DFT results

compound & space group & functional & remark & result & measured \\
\hline
KPO$_{3}$NH$_{3}$ & P2$_{1}$/c & DFT-r2SCAN & - & phonon cut-off frequency ν$_{max}$ 3104 cm-1; maximum ω$_{LO}$(Γ) 3104 cm-1; average phonon frequency 896 cm-1; Debye temperature from the mean phonon frequency 1719 K; largest phonon band gap 1301 cm-1; zero-point energy (ZPE) 166.7 meV atom⁻¹ & - \\
Mg$_{3}$V$_{2}$O$_{8}$ & R$\bar{3}$m & DFT-r2SCAN & - & phonon cut-off frequency ν$_{max}$ 950 cm-1; maximum ω$_{LO}$(Γ) 950 cm-1; average phonon frequency 420 cm-1; Debye temperature from the mean phonon frequency 807 K; largest phonon band gap 126 cm-1; zero-point energy (ZPE) 78.2 meV atom⁻¹ & - \\
ScInTe$_{3}$ & Cmc2$_{1}$ & r2SCAN+rVV10 & - & phonon cut-off frequency ν$_{max}$ 241 cm-1; maximum ω$_{LO}$(Γ) 241 cm-1; average phonon frequency 117 cm-1; Debye temperature from the mean phonon frequency 225 K; largest phonon band gap 14 cm-1; zero-point energy (ZPE) 21.8 meV atom⁻¹ & - \\
HfRh$_{3}$B & Pm$\bar{3}$m & DFT-r2SCAN & may be too low, without LO-TO splitting & phonon cut-off frequency ν$_{max}$ 703 cm-1 & - \\
CuF$_{3}$ & P6$_{3}$22 & DFT-r2SCAN & - & phonon cut-off frequency ν$_{max}$ 578 cm-1; maximum ω$_{LO}$(Γ) 578 cm-1; average phonon frequency 316 cm-1; Debye temperature from the mean phonon frequency 607 K; largest phonon band gap 0 cm-1; zero-point energy (ZPE) 58.8 meV atom⁻¹ & - \\
ZnO & P6$_{3}$mc & DFT-r2SCAN & - & phonon cut-off frequency ν$_{max}$ 563 cm-1; average phonon frequency 319 cm-1; Debye temperature from the mean phonon frequency 611 K; largest phonon band gap 122 cm-1; zero-point energy (ZPE) 59.3 meV atom⁻¹; specific heat c$_{v}$ at 298 K 0.489 J/(g K) & ZnO (wurtzite, P63mc): Debye temperature = 416 K (extrapolated to 0 K) \\
ZnRuTeO6 & P42nm & DFT-r2SCAN & - & phonon cut-off frequency ν$_{max}$ 762 cm-1; average phonon frequency 384 cm-1; Debye temperature from the mean phonon frequency 738 K; largest phonon band gap 44 cm-1; zero-point energy (ZPE) 71.5 meV atom⁻¹; specific heat c$_{v}$ at 298 K 0.426 J/(g K) & - \\
CaAuIn & Pnma & DFT-r2SCAN & - & phonon cut-off frequency ν$_{max}$ 189 cm-1; average phonon frequency 110 cm-1; Debye temperature from the mean phonon frequency 211 K; largest phonon band gap 0 cm-1; zero-point energy (ZPE) 20.5 meV atom⁻¹; specific heat c$_{v}$ at 298 K 0.207 J/(g K) & - \\
Cd4TeSe3 & R3m & r2SCAN+rVV10 & - & phonon cut-off frequency ν$_{max}$ 201 cm-1; maximum ω$_{LO}$(Γ) 201 cm-1; average phonon frequency 117 cm-1; Debye temperature from the mean phonon frequency 224 K; largest phonon band gap 10 cm-1; zero-point energy (ZPE) 21.8 meV atom⁻¹ & - \\
ordered Rb$_{0.5}$K$_{0.5}$ZnSb & P$\bar{3}$m1 & r2SCAN+rVV10 & - & phonon cut-off frequency ν$_{max}$ 226 cm-1; maximum ω$_{LO}$(Γ) 226 cm-1; average phonon frequency 110 cm-1; Debye temperature from the mean phonon frequency 212 K; largest phonon band gap 23 cm-1; zero-point energy (ZPE) 20.5 meV atom⁻¹ & - \\
Rb$_{4}$CdCl$_{6}$ & R$\bar{3}$c & r2SCAN+rVV10 & - & phonon cut-off frequency ν$_{max}$ 221 cm-1; average phonon frequency 113 cm-1; Debye temperature from the mean phonon frequency 216 K; largest phonon band gap 0 cm-1; zero-point energy (ZPE) 20.9 meV atom⁻¹; specific heat c$_{v}$ at 298 K 0.400 J/(g K) & - \\
CaMgTe$_{2}$ & R$\bar{3}$m & r2SCAN+rVV10 & - & phonon cut-off frequency ν$_{max}$ 258 cm-1; maximum ω$_{LO}$(Γ) 258 cm-1; average phonon frequency 129 cm-1; Debye temperature from the mean phonon frequency 247 K; largest phonon band gap 19 cm-1; zero-point energy (ZPE) 23.9 meV atom⁻¹ & - \\
Fe$_{2}$Sc$_{2}$O$_{7}$ & Fd$\bar{3}$m & r2SCAN+U & may be too low, without LO-TO splitting & phonon cut-off frequency ν$_{max}$ 684 cm-1 & - \\
AgP$_{15}$ & P$\bar{1}$ & r2SCAN+rVV10 & - & phonon cut-off frequency ν$_{max}$ 475 cm-1; average phonon frequency 282 cm-1; Debye temperature from the mean phonon frequency 542 K; largest phonon band gap 27 cm-1; zero-point energy (ZPE) 52.5 meV atom⁻¹; specific heat c$_{v}$ at 298 K 0.584 J/(g K) & - \\
GaRhO$_{3}$ & R$\bar{3}$ & DFT-r2SCAN & - & phonon cut-off frequency ν$_{max}$ 677 cm-1; average phonon frequency 394 cm-1; Debye temperature from the mean phonon frequency 756 K; largest phonon band gap 31 cm-1; zero-point energy (ZPE) 73.3 meV atom⁻¹; specific heat c$_{v}$ at 298 K 0.413 J/(g K) & - \\
NbNiB & Cmcm & DFT-r2SCAN & - & phonon cut-off frequency ν$_{max}$ 807 cm-1; average phonon frequency 333 cm-1; Debye temperature from the mean phonon frequency 639 K; largest phonon band gap 210 cm-1; zero-point energy (ZPE) 61.9 meV atom⁻¹; specific heat c$_{v}$ at 298 K 0.363 J/(g K) & - \\
Zr$_{2}$InC MAX phase & - & DFT-r2SCAN & - & phonon cut-off frequency ν$_{max}$ 582 cm-1; average phonon frequency 257 cm-1; Debye temperature from the mean phonon frequency 493 K; largest phonon band gap 219 cm-1; zero-point energy (ZPE) 47.8 meV atom⁻¹; specific heat c$_{v}$ at 298 K 0.275 J/(g K) & - \\
LiMn(SO$_{4}$)(OH) & P2$_{1}$/c & r2SCAN+U & - & phonon cut-off frequency ν$_{max}$ 3593 cm-1; maximum ω$_{LO}$(Γ) 3593 cm-1; average phonon frequency 600 cm-1; Debye temperature from the mean phonon frequency 1151 K; largest phonon band gap 2359 cm-1; zero-point energy (ZPE) 111.6 meV atom⁻¹ & - \\
TaRh2 & Pnma & DFT-r2SCAN & - & phonon cut-off frequency ν$_{max}$ 234 cm-1; average phonon frequency 145 cm-1; Debye temperature from the mean phonon frequency 279 K; largest phonon band gap 0 cm-1; zero-point energy (ZPE) 27.1 meV atom⁻¹; specific heat c$_{v}$ at 298 K 0.185 J/(g K) & - \\
CrVO$_{3}$ & R$\bar{3}$ & r2SCAN+U & - & phonon cut-off frequency ν$_{max}$ 688 cm-1; maximum ω$_{LO}$(Γ) 671 cm-1; average phonon frequency 405 cm-1; Debye temperature from the mean phonon frequency 777 K; largest phonon band gap 23 cm-1; zero-point energy (ZPE) 75.3 meV atom⁻¹ & - \\
LiGdCl$_{4}$ & I4$_{1}$/a & DFT-r2SCAN & - & phonon cut-off frequency ν$_{max}$ 389 cm-1; maximum ω$_{LO}$(Γ) 388 cm-1; average phonon frequency 176 cm-1; Debye temperature from the mean phonon frequency 338 K; largest phonon band gap 30 cm-1; zero-point energy (ZPE) 32.8 meV atom⁻¹ & - \\
zircon-type SmAsO$_{4}$ & - & DFT-r2SCAN & - & phonon cut-off frequency ν$_{max}$ 931 cm-1; maximum ω$_{LO}$(Γ) 927 cm-1; average phonon frequency 384 cm-1; Debye temperature from the mean phonon frequency 737 K; largest phonon band gap 265 cm-1; zero-point energy (ZPE) 71.5 meV atom⁻¹ & - \\
LaGaTeO$_{6}$ & P$\bar{3}$1c & DFT-r2SCAN & - & phonon cut-off frequency ν$_{max}$ 739 cm-1; average phonon frequency 370 cm-1; Debye temperature from the mean phonon frequency 711 K; largest phonon band gap 16 cm-1; zero-point energy (ZPE) 68.9 meV atom⁻¹; specific heat c$_{v}$ at 298 K 0.389 J/(g K) & - \\
YCoGe2 & Cmcm & DFT-r2SCAN & - & phonon cut-off frequency ν$_{max}$ 322 cm-1; average phonon frequency 169 cm-1; Debye temperature from the mean phonon frequency 325 K; largest phonon band gap 15 cm-1; zero-point energy (ZPE) 31.5 meV atom⁻¹; specific heat c$_{v}$ at 298 K 0.319 J/(g K) & - \\